compound, symmetry, system, method, remark, result
Hf9Ni11, I4/m, r2SCAN structure, r2SCAN+SOC, -, mean Fermi velocity 2.52 ×10⁵ m/s
bare monoclinic HfO2(-111), -, "ordered monolayer of the phosphonic acid C11H25O4P (R-PO(OH)2 → RPO3H* + H*, R = 11-hydroxyundecyl, H* on a surface anion), 2.29 molecules per nm², 1 per cell", rev-vdW-DF2, "this kind of calculation missed its lab check; such tilts were far too large; protons moved, so the layer isn't quite the equation's product", tilt of the tails from the surface normal 66 degrees
CH3C(CH2)NCCH2 adsorbed on the Si-terminated CoSi2(111) surface, -, -, detailed balance with unit sticking on r2SCAN+rVV10//rev-vdW-DF2, the same calculation in rev-vdW-DF2 missed its lab check on binding energies, log10 of the desorption rate constant in s⁻¹ (200 °C) -9.1; log10 of the desorption rate constant in s⁻¹ (300 °C) -4.2; log10 of the desorption rate constant in s⁻¹ (400 °C) -0.8
"(010) surface of fluorinated β-Ga2O3, 11.6 F atoms/nm²", -, "reaction Ga* + F* + Si(CH3)3(OCH3)(g) → Ga(OCH3)* + SiF(CH3)3(g) at a top Ga atom (originally bonded to 3 F and 2 O), 1.37 nm² cell", ωB97M-V//r2SCAN+rVV10, "not checked against measurements; the surface is metastable, as it has a lower form", reaction energy of the ligand's uptake -0.73 eV
copper (Cu), Fm-3m, "unsupported nanowire of diameter 1.57 nm with its axis along [110], made, 43 atoms per repeat", r2SCAN, -, mean change in bond length on relaxing from the ideal cut -0.6 %; largest distance between nuclei across the wire 14.9 Å
indium phosphide (InP), -, "interstitial fluorine, charge -1, no free-carrier scattering, 1e20 defects/cm³", HSE06 (partly with r2SCAN force constants) + T-matrix and Boltzmann transport, the same calculation in r2SCAN missed its lab check on dopants that give free carriers; the defect's scattering is probably a little low, "lattice thermal conductivity at 300 K (with only the defect's force-constant change, as if it had no mass) 40.8 W/(m K)"
Σ37 (610)[001] symmetric tilt grain boundary in fcc Al, -, -, r2SCAN, not checked against measurements, work of separation 1.62 J/m²
reduced-density amorphous InGaZnO4 (ρ = 5.53 g cm⁻³), -, "O atom (bonded to 2 Ga and 1 Zn at 1.82 to 2.03 Å) (the lower in coupling of 2 such), defect-free, quenched sample 8", HSE06 on r2SCAN geometries, such values missed their lab check; a learned potential made the glass, quadrupole coupling C_Q of ¹⁷O 5.28 MHz
gaseous TiCpH2, -, name: (cyclopentadienyl)dihydridotitanium, binary-encounter-Bethe (BEB) theory on Hartree-Fock orbitals with an ωB97M-V threshold, not checked against measurements; Hartree-Fock's electronic state may differ from DFT's, total electron-impact ionization cross section at 50 eV 15.3 Å²; total electron-impact ionization cross section at 70 eV 15.9 Å²; total electron-impact ionization cross section at 100 eV 15.3 Å²; total electron-impact ionization cross section at 200 eV 12.0 Å²; total electron-impact ionization cross section at 500 eV 7.02 Å²; total electron-impact ionization cross section at 1000 eV 4.25 Å²
gas-phase dissociative electron attachment e⁻ + Se(SMe)2 → Se(SMe)⁻ + SMe, -, -, ωB97M-V//ωB97X-D3(BJ), not checked against measurements, thermochemical threshold energy at 0 K 0.29 eV
decomposition of adsorbed Al(CH3)F to adsorbed AlF and adsorbed CH3 on Al/Co-terminated CoAl(110), -, -, optB88-vdW//rev-vdW-DF2, the same calculation in rev-vdW-DF2 missed its lab check, activation barrier from the adsorbed reactant 0.35 eV
the reaction HCHO* → CH2* + O* on N/Ti-terminated TiN(100), -, -, r2SCAN+rVV10//rev-vdW-DF2, not checked against measurements, reaction energy (each species adsorbed separately) 0.23 eV
"O–P pair (neutral atoms, isolated)", -, "lowest electronic state found, relative to the separate atoms", scalar-relativistic r2SCAN, not checked against measurements, interaction energy (0.1 Å apart) 9043.4 eV; interaction energy (0.125 Å apart) 6354.1 eV; interaction energy (0.15 Å apart) 4702.8 eV; interaction energy (0.2 Å apart) 2832.6 eV; interaction energy (0.25 Å apart) 1816.0 eV; interaction energy (0.3 Å apart) 1205.7 eV
gas-phase reaction Zn(NMe2)2 + H2S → Zn(NMe2)(SH) + HNMe2, -, -, transition-state theory on CCSD(T)//PBE0-D3(BJ), not checked against measurements; the reactants first form a complex; the barrier from the reactants' complex may be much higher, log10 of the rate per molecule in s⁻¹ under 100 Pa of the co-reactant (200 °C) 4.1; log10 of the rate per molecule in s⁻¹ under 100 Pa of the co-reactant (300 °C) 3.9; log10 of the rate per molecule in s⁻¹ under 100 Pa of the co-reactant (400 °C) 3.7
"H2 on an unpassivated Si0.5Ge0.5(100) film surface, buckled dimers, primitive (2×2) reconstruction", -, "coverage 0.82 per nm², intact", RPBE-D3//r2SCAN+rVV10, the same calculation in r2SCAN+rVV10 missed its lab check; one random arrangement of the alloy, adsorption energy (negative if bound) -0.08 eV
gaseous InCl(OH2), -, name: aquachloroindium, ωB97M-V without VV10//ωB97X-D3(BJ), -, dipole moment 3.34 D